Computed values

scalar-relativistic r²SCAN predicts that an isolated Sc⁰–Rb⁰ atom pair (spin treatment: unrestricted, state: lowest found) has a ⟨S²⟩ at 0.6 Å of 0.00, a ⟨S²⟩ at 0.7 Å of 2.00, a ⟨S²⟩ at 0.8 Å of 2.01, a ⟨S²⟩ at 0.9 Å of 6.01, a ⟨S²⟩ at 1 Å of 6.03 and a ⟨S²⟩ at 1.1 Å of 12.
scalar-relativistic r²SCAN predicts that an isolated Zr⁰–Cd⁰ atom pair (spin treatment: unrestricted, state: lowest found) has a ⟨S²⟩ at 2.2 Å of 6.01, a ⟨S²⟩ at 2.4 Å of 6.01, a ⟨S²⟩ at 2.6 Å of 6.01 and a ⟨S²⟩ at 2.8 Å of 6.01.
scalar-relativistic r²SCAN predicts that an isolated pair of neutral Ne and Zr atoms (lowest electronic state found, spin-unrestricted) has a ⟨S²⟩ at 0.2 Å of 0.00, a ⟨S²⟩ at 0.25 Å of 0.00, a ⟨S²⟩ at 0.3 Å of 0.00, a ⟨S²⟩ at 0.35 Å of 0.00, a ⟨S²⟩ at 0.4 Å of 0.00 and a ⟨S²⟩ at 0.45 Å of 0.00.
scalar-relativistic r²SCAN gives an isolated Ar⁰–Sr⁰ atom pair (spin treatment: unrestricted, state: lowest found) a ⟨S²⟩ at 2 Å of 0.00, a ⟨S²⟩ at 2.2 Å of 0.00, a ⟨S²⟩ at 2.4 Å of 0.00, a ⟨S²⟩ at 2.6 Å of 0.00, a ⟨S²⟩ at 2.8 Å of 0.00 and a ⟨S²⟩ at 3 Å of 0.00.
scalar-relativistic r²SCAN predicts that an isolated Ga⁰–Rh⁰ atom pair (spin treatment: unrestricted, state: lowest found) has a ⟨S²⟩ at 1.3 Å of 0.00, a ⟨S²⟩ at 1.4 Å of 0.00, a ⟨S²⟩ at 1.5 Å of 0.00, a ⟨S²⟩ at 1.6 Å of 0.00, a ⟨S²⟩ at 1.8 Å of 0.00 and a ⟨S²⟩ at 2 Å of 0.00.
scalar-relativistic r²SCAN predicts that an isolated Zr⁰–Pb⁰ atom pair (spin treatment: unrestricted, state: lowest found) has a ⟨S²⟩ at 0.35 Å of 0.19, a ⟨S²⟩ at 0.4 Å of 6.01, a ⟨S²⟩ at 0.45 Å of 12, a ⟨S²⟩ at 0.5 Å of 2.71, a ⟨S²⟩ at 0.6 Å of 2.01 and a ⟨S²⟩ at 0.7 Å of 2.01.
scalar-relativistic r²SCAN gives an isolated Cr⁰–Ru⁰ atom pair (spin treatment: unrestricted, state: lowest found) a ⟨S²⟩ at 0.6 Å of 6.01, a ⟨S²⟩ at 0.7 Å of 2.04, a ⟨S²⟩ at 0.8 Å of 2.06, a ⟨S²⟩ at 0.9 Å of 2.09, a ⟨S²⟩ at 1 Å of 2.04 and a ⟨S²⟩ at 1.1 Å of 2.08.
scalar-relativistic r²SCAN predicts that an isolated Tc⁰–Tl⁰ atom pair (spin treatment: unrestricted, state: lowest found) has a ⟨S²⟩ at 0.4 Å of 2.01, a ⟨S²⟩ at 0.45 Å of 6.01, a ⟨S²⟩ at 0.5 Å of 2.01, a ⟨S²⟩ at 0.6 Å of 0.00, a ⟨S²⟩ at 0.7 Å of 0.00 and a ⟨S²⟩ at 0.8 Å of 0.00.
scalar-relativistic r²SCAN gives an isolated He⁰–Ba⁰ atom pair (spin treatment: unrestricted, state: lowest found) a ⟨S²⟩ at 0.35 Å of 0.00, a ⟨S²⟩ at 0.4 Å of 0.00, a ⟨S²⟩ at 0.45 Å of 0.00, a ⟨S²⟩ at 0.5 Å of 0.59, a ⟨S²⟩ at 0.6 Å of 0.67 and a ⟨S²⟩ at 0.7 Å of 2.01.
scalar-relativistic r²SCAN gives an isolated Sr⁰–Tc⁰ atom pair (spin treatment: unrestricted, state: lowest found) a ⟨S²⟩ at 0.3 Å of 0.75, a ⟨S²⟩ at 0.35 Å of 1.75, a ⟨S²⟩ at 0.4 Å of 0.75, a ⟨S²⟩ at 0.45 Å of 0.75, a ⟨S²⟩ at 0.5 Å of 0.75 and a ⟨S²⟩ at 0.6 Å of 0.75.
scalar-relativistic r²SCAN gives an isolated O⁰–Na⁰ atom pair (spin treatment: unrestricted, state: lowest found) a ⟨S²⟩ at 0.07 Å of 0.75, a ⟨S²⟩ at 0.1 Å of 0.75, a ⟨S²⟩ at 0.125 Å of 0.75, a ⟨S²⟩ at 0.15 Å of 0.75, a ⟨S²⟩ at 0.2 Å of 0.77 and a ⟨S²⟩ at 0.25 Å of 0.77.
scalar-relativistic r²SCAN gives an isolated N⁰–Ge⁰ atom pair (spin treatment: unrestricted, state: lowest found) a ⟨S²⟩ at 0.4 Å of 0.75, a ⟨S²⟩ at 0.45 Å of 0.75, a ⟨S²⟩ at 0.5 Å of 0.75, a ⟨S²⟩ at 0.6 Å of 0.75, a ⟨S²⟩ at 0.7 Å of 0.75 and a ⟨S²⟩ at 0.8 Å of 0.75.
scalar-relativistic r²SCAN predicts that an isolated Co⁰–Xe⁰ atom pair (spin treatment: unrestricted, state: lowest found) has a ⟨S²⟩ at 0.3 Å of 0.76, a ⟨S²⟩ at 0.35 Å of 0.75, a ⟨S²⟩ at 0.4 Å of 0.75, a ⟨S²⟩ at 0.45 Å of 0.76, a ⟨S²⟩ at 0.5 Å of 0.76 and a ⟨S²⟩ at 0.6 Å of 0.76.
scalar-relativistic r²SCAN predicts that an isolated C⁰–Te⁰ atom pair (spin treatment: unrestricted, state: lowest found) has a ⟨S²⟩ at 0.45 Å of 2.00, a ⟨S²⟩ at 0.5 Å of 2.00, a ⟨S²⟩ at 0.6 Å of 2.00, a ⟨S²⟩ at 0.7 Å of 2.01, a ⟨S²⟩ at 0.8 Å of 2.01 and a ⟨S²⟩ at 0.9 Å of 2.01.
scalar-relativistic r²SCAN gives an isolated Ge⁰–Sr⁰ atom pair (spin treatment: unrestricted, state: lowest found) a ⟨S²⟩ at 0.3 Å of 2.00, a ⟨S²⟩ at 0.35 Å of 2.01, a ⟨S²⟩ at 0.4 Å of 2.01, a ⟨S²⟩ at 0.45 Å of 2.01, a ⟨S²⟩ at 0.5 Å of 2.01 and a ⟨S²⟩ at 0.6 Å of 6.01.
scalar-relativistic r²SCAN gives an isolated Ne⁰–Cd⁰ atom pair (spin treatment: unrestricted, state: lowest found) a ⟨S²⟩ at 1.1 Å of 0.00, a ⟨S²⟩ at 1.2 Å of 0.00, a ⟨S²⟩ at 1.3 Å of 0.00, a ⟨S²⟩ at 1.4 Å of 0.00, a ⟨S²⟩ at 1.5 Å of 0.00 and a ⟨S²⟩ at 1.6 Å of 0.00.
scalar-relativistic r²SCAN predicts that an isolated pair of neutral Cl and Au atoms (lowest electronic state found, spin-unrestricted) has a ⟨S²⟩ at 0.7 Å of 0.06, a ⟨S²⟩ at 0.8 Å of 0.00, a ⟨S²⟩ at 0.9 Å of 0.00, a ⟨S²⟩ at 1 Å of 0.00, a ⟨S²⟩ at 1.1 Å of 0.00 and a ⟨S²⟩ at 1.2 Å of 0.00.
scalar-relativistic r²SCAN predicts that an isolated Lu⁰–Bi⁰ atom pair (spin treatment: unrestricted, state: lowest found) has a ⟨S²⟩ at 1 Å of 2.01, a ⟨S²⟩ at 1.1 Å of 2.01, a ⟨S²⟩ at 1.2 Å of 2.01, a ⟨S²⟩ at 1.3 Å of 2.01, a ⟨S²⟩ at 1.4 Å of 2.01 and a ⟨S²⟩ at 1.5 Å of 0.00.
scalar-relativistic r²SCAN gives an isolated C⁰–Al⁰ atom pair (spin treatment: unrestricted, state: lowest found) a ⟨S²⟩ at 0.07 Å of 0.75, a ⟨S²⟩ at 0.1 Å of 0.75, a ⟨S²⟩ at 0.125 Å of 0.75, a ⟨S²⟩ at 0.15 Å of 0.75, a ⟨S²⟩ at 0.2 Å of 0.75 and a ⟨S²⟩ at 0.25 Å of 0.76.
scalar-relativistic r²SCAN predicts that an isolated pair of neutral Sr and Hf atoms (lowest electronic state found, spin-unrestricted) has a ⟨S²⟩ at 0.8 Å of 2.01, a ⟨S²⟩ at 0.9 Å of 2.01, a ⟨S²⟩ at 1 Å of 0.00, a ⟨S²⟩ at 1.1 Å of 0.00, a ⟨S²⟩ at 1.2 Å of 2.01 and a ⟨S²⟩ at 1.3 Å of 6.01.
scalar-relativistic r²SCAN predicts that an isolated He⁰–Kr⁰ atom pair (spin treatment: unrestricted, state: lowest found) has a ⟨S²⟩ at 0.7 Å of 0.00, a ⟨S²⟩ at 0.8 Å of 0.14, a ⟨S²⟩ at 0.9 Å of 0.30, a ⟨S²⟩ at 1 Å of 0.00, a ⟨S²⟩ at 1.1 Å of 0.00 and a ⟨S²⟩ at 1.2 Å of 0.00.
scalar-relativistic r²SCAN predicts that an isolated pair of neutral Ti and Ba atoms (lowest electronic state found, spin-unrestricted) has a ⟨S²⟩ at 2.2 Å of 6.09, a ⟨S²⟩ at 2.4 Å of 6.11 and a ⟨S²⟩ at 2.6 Å of 6.12.
scalar-relativistic r²SCAN predicts that an isolated As⁰–W⁰ atom pair (spin treatment: unrestricted, state: lowest found) has a ⟨S²⟩ at 0.35 Å of 0.75, a ⟨S²⟩ at 0.4 Å of 0.75, a ⟨S²⟩ at 0.45 Å of 0.76, a ⟨S²⟩ at 0.5 Å of 0.75, a ⟨S²⟩ at 0.6 Å of 0.75 and a ⟨S²⟩ at 0.7 Å of 0.75.
scalar-relativistic r²SCAN predicts that an isolated Mn⁰–Te⁰ atom pair (spin treatment: unrestricted, state: lowest found) has a ⟨S²⟩ at 2.2 Å of 8.87.